Computed values

monoclinic HfO2 (P21/c), interstitial Rh, charge +2, spin 1/2, about Ci symmetry, nucleus: Hf with 7 O at 2.04 to 2.24 Å, 7.03 Å from the atom with the most spin, mean of 2 alike / HSE06 (remark: hardly checked against measurements for such a metal; the isotropic part lacks core polarization) / principal ¹⁷⁷Hf hyperfine value (smallest in size): 1.48 MHz / principal ¹⁷⁷Hf hyperfine value (middle in size): 1.53 MHz / principal ¹⁷⁷Hf hyperfine value (largest in size): 1.80 MHz